At the r²SCAN-D4//ωB97X-D3(BJ) level, the gas-phase electron–CoFCl2 collision process yielding the CoCl2⁺ fragment ion, a neutral F atom and 2 free electrons (remark: not checked against measurements) shows a thermochemical threshold at 0 K of 13.44 eV.
At the PBE0-D3(BJ) level, the gas-phase reaction Ti(CH3CH(CH3)O)4 → Ti(CH3CH(CH3)O)3(CH3CHO) + CH3 (remark: not checked against measurements) shows a reaction enthalpy ΔrH at T = 298 K of 335.6 kJ mol⁻¹ and a reaction entropy at 298 K and 1 bar of 198 J/(mol K).
According to rev-vdW-DF2, gaseous BBr3 (from the crystal with space group P63/m, 2 formula units per primitive cell) has a dipole moment of 0.00 D, a lowest ω_harm of 145 cm^-1 and a B-Br bond length (avg.) of 1.908 Å.
According to ωB97M-V//ωB97X-D3(BJ), gaseous AlMe(nBu) (name: butyl(methyl)aluminium) has an ionization energy (adiabatic) of 5.47 eV.
According to r²SCAN, an O atom (bonded to 3 In and 1 Zn; 3.10 Å from the defect) at interstitial H (charge -1; as H on metal; nearest metals In at 1.9 Å, In at 1.9 Å, Zn at 3.5 Å, Zn at 3.5 Å and In at 3.6 Å) in amorphous 4:2:3 indium-gallium-zinc oxide (remark: not checked against measurements; a learned potential made the glass; usually not the lowest form at this charge; includes a lasting rearrangement of the glass; without the cell's charged background, about 0.2 eV higher per unit of positive charge; with the core hole its sign may differ) has an initial-state ΔBE(O 1s) vs. the O mean in the defect-free film of -0.02 eV and an initial-state O 1s core-level binding energy shift relative to the same atom in the defect-free structure of -0.17 eV.
According to B2GP-PLYP-D3(BJ)//ωB97X-D3(BJ), gaseous Ta(OH)⁺ (quartet, cation of: hydroxotantalum) (remark: the doublet is spin-contaminated, so the true gap may differ much; a ground state's spin is unsure) has a doublet–quartet electronic energy gap (ED − EQ) of 0.23 eV.
At the r²SCAN with a full core hole level, an O atom (of a hydroxyl; neighbours Zn at 2.12 Å (which has 4 O), In at 2.19 Å (5 O), In at 2.20 Å (6 O); H at 0.982 Å; 0.98 Å from the defect) at interstitial H (charge +1; as a hydroxyl; nearest metals In at 2.5 Å, In at 2.6 Å, Zn at 2.8 Å, In at 3.1 Å and Ga at 3.3 Å) in amorphous In-Ga-Zn oxide (In:Ga:Zn = 10:1:1) (remark: such values missed their lab check; a learned potential made the glass) shows a chemical shift of the O K absorption edge onset vs. the same atom with the defect absent of 2.41 eV and an O K-edge XAS centroid shift vs. the same atom in the defect-free structure of 0.87 eV.
According to ωB97M-V//ωB97X-D3(BJ), the gas-phase dissociation TiF3(NMe2)⁺ → TiF3 + NMe2⁺ (remark: not checked against measurements; a ground state's spin is unsure; the ion is taken intact, though it has a lower isomer) has a dissociation energy at 0 K of 3.05 eV.